PBEsol at r²SCAN's lattice gives N_O-N_O in rutile tin dioxide (charge -1, Cs but nearly C2h symmetry) an avg. N–Sn separation (3 Sn neighbours, N of the defect nearer to its closest Sn) of 2.067 Å and an avg. N–Sn separation (3 Sn neighbours, N of the defect more distant from its closest Sn) of 2.067 Å.